Calculated properties

r2SCAN+rVV10 gives MoO2Br2 adsorbed on a full inhibitor layer of (dimethylamino)trimethylsilane (bound by SiMe3(NMe2) → SiC5H14N* + ½ H2; 2.0 per nm²) on bare W(110) slab (surface cell area 1.48 nm²) (remark: not checked against measurements) an adsorption energy of the intact molecule, negative when bound of -4.67 eV.

transition-state theory on r2SCAN+rVV10 gives the reaction GaCl3 → GaCl2* + Cl* at a full inhibitor layer of aniline (bound by aniline → C6H6N* + ½ H2; 4.5 per nm²), less one molecule per cell, on bare TiN(100) slab (cell footprint 1.78 nm², gas pressure set to 10 Pa) (remark: not checked against measurements; from a constrained structure, not a true saddle; no saddle was found; with estimated vibrations) a log10(net TOF / s⁻¹) at 150 °C, without competing reactions of 4.3, a log10(net TOF / s⁻¹) at 250 °C, without competing reactions of 4.2 and a log10(net TOF / s⁻¹) at 350 °C, without competing reactions of 4.2.

transition-state theory on r2SCAN+rVV10 gives the reaction HfCl4 → HfCl3* + Cl* at a full inhibitor layer of imidazole (bound by imidazole → C3H3N2* + ½ H2; 6.1 per nm²), less one molecule per cell, on bare Cu(111) slab (cell footprint 1.48 nm², gas pressure set to 10 Pa) (remark: not checked against measurements; the product can fall back, so it assumes a further step that takes 1 s; with estimated vibrations) a log10(net TOF / s⁻¹) at 150 °C, without competing reactions of -16.7, a log10(net TOF / s⁻¹) at 250 °C, without competing reactions of -15.8 and a log10(net TOF / s⁻¹) at 350 °C, without competing reactions of -15.2.

transition-state theory on r2SCAN+rVV10 gives tricarbonyl(trimethylenemethane)ruthenium adsorbed on a full inhibitor layer of (dimethylamino)trimethylsilane (bound by SiMe3(NMe2) → SiC3H9* + C2H6N*; 1.1 per nm²), less one molecule per cell, on O-precovered Mo(110) (θ = 0.5 ML, threefold hollows, 2×1 structure) (cell footprint 1.82 nm², gas pressure set to 10 Pa) (remark: not checked against measurements; with estimated vibrations) a log10 of the equilibrium fractional coverage of the molecular (non-dissociated) precursor state at 250 °C, ignoring its reactions of -6.8.

r2SCAN+rVV10 predicts that the reaction Ru(chd)(CO)2* + H2 → Ru(chd)(CO)(H2)* + CO on amorphous HfO2 with 6.7 OH/nm² after Ru(chd)(CO)3 → Ru(chd)(CO)2* + CO (surface cell area 1.19 nm²) (remark: one patch of a glass that a learned potential made) has a r(Ru–H) for the bond formed, product structure of 1.77 angstrom.

transition-state theory on optB88-vdW//r2SCAN+rVV10 gives the reaction MoCl5 → MoCl4* + Cl* at a full inhibitor layer of trimethoxy(propyl)silane (bound by Si(nPr)(OMe)3 + H* → SiC5H13O2* + CH4O; 2.0 per nm²), less one molecule per cell, on amorphous WO3 with 4.1 × 10¹⁴ OH/cm² (model of W native oxide) (cell footprint 1.46 nm², gas pressure set to 10 Pa) (remark: not checked against measurements; a higher saddle may lie on the way; in the adsorbed product the ligand only bridges to the surface; no saddle was found; one patch of a glass that a learned potential made; the product can fall back, so it assumes a further step that takes 1 s; the products lie above the transition state; with estimated vibrations) a log10(net TOF / s⁻¹) at 250 °C, without competing reactions of -5.6, a log10(net TOF / s⁻¹) at 400 °C, without competing reactions of -7.4 and a log10(net TOF / s⁻¹) at 550 °C, without competing reactions of -8.5.

rev-vdW-DF2//r2SCAN+rVV10 gives the reaction MoCl5 → MoCl4* + Cl* at a full inhibitor layer of (dimethylamino)trimethylsilane (bound by SiMe3(NMe2) → SiC3H9* + C2H6N*; 1.1 per nm²) on (2×2) oxygen-covered Ru(0001) surface (¼ ML in threefold hcp sites) (surface cell area 1.76 nm²) (remark: not checked against measurements; the inhibitors move aside, over an unknown barrier) an E_TS − E(separated reactants) of -3.13 eV, an energy barrier with respect to the adsorbed state of 0.39 eV, a change in transition-state energy due to the inhibitor (inhibited − uninhibited, most favorable site on each) of 0.35 eV and a reaction energy to the adsorbed products, relative to the separated reactants of -3.90 eV.

ωB97M-V//r2SCAN+rVV10 gives the reaction Ru(EtCp)* + H2 → RuH* + EtCpH on methylated amorphous SiO2 (a model of SiOCH), with 2.8 Si-CH3 and 1.4 OH per nm², carrying the product of O-H* + Ru(EtCp)(NC4H4) → O-Ru(EtCp)* + pyrrole (1.45 nm² cell) (remark: not checked against measurements; from a constrained structure, not a true saddle; one patch of a glass that a learned potential made; the reference surface relaxed to a lower form; the slab may have a lower form) an E_TS − E(separated reactants) of 0.73 eV.

transition-state theory on HSE06-D3(BJ)//r2SCAN+rVV10 gives the reaction Ru(CO)3(tmm·H)* + H2 → Ru(CO)2(tmm·H)(H2)* + CO on amorphous MoO3 with 4.1 OH per nm² (a model of molybdenum's native oxide), carrying the product of O-H* + Ru(tmm)(CO)3 → O-Ru(CO)3(tmm·H)* (1.46 nm² cell, gas at 10 Pa) (remark: not checked against measurements; one patch of a glass that a learned potential made; with estimated vibrations) an Arrhenius activation energy for product desorption into the gas phase at 250 °C of 0.27 eV and a 250 °C desorption rate constant of the gaseous product, as log10(k/s⁻¹) of 11.1.

r2SCAN+rVV10 gives the reaction Ru(tmm)(CO)3 → Ru(tmm)(CO)2* + CO (Ru(tmm)(CO)3 = tricarbonyl(trimethylenemethane)ruthenium) at a full inhibitor layer of (dimethylamino)trimethylsilane (bound by SiMe3(NMe2) + H* → SiC3H9* + C2H7N; 3.4 per nm²), less one molecule per cell, on OH- and H-passivated Si(100)-(2×1) with one of each on every dimer and the OH groups lined up on a single side of the row (surface cell area 1.18 nm²) (remark: not checked against measurements) a reaction energy to the adsorbed products, relative to the separated reactants of 1.19 eV and a reaction energy including product desorption, relative to the separated reactants of 1.21 eV.

optB88-vdW//r2SCAN+rVV10 predicts that the reaction CoCp(CO)2 → Co(C5H5)(CO)* + CO* (CoCp(CO)2 = dicarbonyl(cyclopentadienyl)cobalt) on bare Co(0001) (0.84 nm² cell) (remark: not checked against measurements) has a reaction energy to the adsorbed products, relative to the separated reactants of -2.74 eV.

r2SCAN+rVV10 gives Mo(C6H6)2 adsorbed on a full inhibitor layer of acetylacetone (enol) (bound by Hacac + NH2* → C5H7O2* + NH3; 3.4 per nm²), less one molecule per cell, on amorphous Si3N4 surface with 4.3 NH2 nm⁻² and 4.3 NH nm⁻² (surface cell area 1.16 nm²) (remark: one patch of a glass that a learned potential made; the slab has a lower form) a shortest C–H distance between the molecule and an inhibitor (C in the molecule, H in the inhibitor) of 2.54 angstrom, a height of the precursor's Mo relative to the undisturbed layer's topmost non-H atom of 1.5 angstrom and a Q_Bader(adsorbate) of 0.01 e.